compound; space group; case; method; remark; result
initially clean NiSi(010) (Pnma setting, b the shortest axis) after adsorption of 3.5 O/nm²; -; removal of one surface atom as SiO(g), surface area of 1.13 nm² per cell; rev-vdW-DF2//r²SCAN+rVV10; "not checked against measurements; a rebuilt layer, which a real surface needn't reach; an upper bound; the starting surface has a lower form"; energy of removal at the most favourable site found, using surface ligands where any are needed 4.12 eV
beta-silicon carbide; -; complex of hydrogen in an interstitial position and a carbon vacancy defect, 3C polytype, charge +1, Cs but nearly C2v symmetry, local vibrational mode: the 2nd highest of 2, a bend or wag of H across its bonds to Si and Si; HSE06 at r²SCAN's lattice; may lie within the host's longitudinal optical band; harmonic vibrational frequency (90-site supercell, single k-point) 1008 cm⁻¹
InGaZnO4; P2/m; W on Ga's site, Ga and Zn ordered in rows, charge +2, spin 1/2, about Cs symmetry, nucleus: Ga with 5 O at 1.85 to 2.14 Å, 3.4 Å from the atom with the most spin, mean of 2 alike; PBEsol on HSE06 geometries; sensitive to the k-mesh; "CQ(⁶⁹Ga) 27.0 MHz; N↑ − N↓ in the atom's Voronoi cell 0.005 electrons"
gamma-indium monoselenide; R3m, no. 160; gold in an interstitial position; r²SCAN+rVV10 with HSE06 band edges; "a lower state may be missing; a charge may not be stable"; "zero-phonon line for hole capture in charge state 0 0.83 eV; Franck-Condon shift dFC for capture of a hole by a center of charge 0 0.48 eV"
diamond cubic silicon; Fd-3m, no. 227; complex of zinc on a lattice site and selenium on a lattice site, Q = +1, S = 1/2, point group ~Cs; r²SCAN on HSE06 geometries; probably depends on the cell's size; "total net spin on selenium atoms 0.01 electrons; total net spin on silicon atoms 0.90 electrons; total net spin on zinc atoms 0.09 electrons"
the aqueous cleavage of the Si-C bond of Si(OH)2F-CH2SiH3 (a cluster model of SiC or SiCO) by water (helped by ethylenediamine); -; 3 further explicit waters, etchant at 1 mol/L, an alternative to the lowest path found, associative path; ωB97M-V/SMD//B3LYP-D4; this method missed its lab check; Gibbs free energy barrier at 25 °C (largest rise from the reactants or any preceding minimum) 119.3 kJ/mol
In-Ga-O in the amorphous phase (In:Ga at. ratio 1:1); -; "O atom (bonded to 3 In and 1 Ga; 2.80 Å from the defect) at an O vacancy holding one H (charge -1; as H on metal; the missing O was bonded to 3 In and 1 Ga; nearest metals Ga at 1.5 Å, In at 2.4 Å, In at 2.4 Å, In at 2.5 Å and Ga at 3.6 Å)"; LAK on r²SCAN geometries; "such values missed their lab check; a learned potential made the glass; it may ionize in a larger cell; metals trap two of the electrons, and in HSE06 such forms are almost never as stable as charge +1"; ¹⁷O quadrupolar coupling constant C_Q -1.94 MHz
SiO2(101) (α-cristobalite) with a trimethylsilyl (TMS) coverage of 2.4 nm⁻², bound through O, and an OH coverage of 2.4 nm⁻²; -; etch step (*O)Si(CH3)3 + HF(g) + MeOH(g) → (*O)SiF(CH3)2 + CH3OH(g) + CH4(g) (HF replacing CH3, with MeOH as the proton's relay), surface area of 1.63 nm² per cell; transition-state theory on ωB97M-V//r²SCAN+rVV10 with a CCSD(T) cluster correction; r2SCAN+rVV10 missed its lab check on barriers; "log10 of the kinetic constant in s⁻¹ for the adsorbed molecule passing over the barrier at 25 °C -27.7; log10 of the kinetic constant in s⁻¹ for the adsorbed molecule passing over the barrier at 250 °C -10.7; log10 of the kinetic constant in s⁻¹ for the adsorbed molecule passing over the barrier at 600 °C -1.6"
HfO2 (polar orthorhombic Pca2₁) doped with Be on 3.12% of the cation sublattice and charge-balanced by vacancies on 1.56% of O sites; -; (001) layer, -2% biaxial strain, one quasi-random Hf31BeO63 structure, lowest polarization-inversion path found with no constraint on the path, 32 formula units; r²SCAN+rVV10; -; "volume per cation site (TS) 32.30 Å3; calculated energy band gap (at the transition state) 3.96 eV"
free-standing (111)-cut slab of CaF₂-type CeO2 (Fm-3m) containing 6 cation planes; -; 1×2 cell, bare, 1 Hf_Ce per 102 Å² cell, dopants in the outermost cation layer; r²SCAN on r²SCAN+rVV10 geometries; not checked against measurements; "solution energy (taking up monoclinic HfO2 and giving off fluorite CeO2) 0.937 eV per Hf; change in vacuum-level offset upon doping (face nearer the dopants minus far face) 0.03 eV"
layered hexagonal (held flat) AlN with Zn on 8.33% of the cation sites and Hf on 8.33% of the cation sites; -; clamped to the wurtzite phase's (0001) plane at +3% biaxial strain, one quasi-random Al40Zn4Hf4N48 cell; r²SCAN+rVV10; not checked against measurements; "cell length a 3.256 angstrom; unit-cell parameter c 4.365 angstrom"
orthorhombic disilicon dinitride oxide (Si2N2O); Cmc2_1, no. 36; complex of a nitrogen-on-oxygen antisite defect and a substitutional carbon impurity at the nitrogen site, charge -1, spin 1/2, about C1 symmetry, nucleus: O with 2 Si at 1.62 to 1.63 Å, 2.81 Å from the atom with the most spin; HSE06 hybrid DFT; -; "oxygen-17 hyperfine interaction tensor eigenvalue closest to zero -3.53 MHz; intermediate-magnitude principal value of the ¹⁷O hyperfine tensor -3.59 MHz; largest-magnitude principal value of the ¹⁷O hyperfine tensor -13.6 MHz; core-polarisation term of the isotropic ¹⁷O HFCC 2.46 MHz"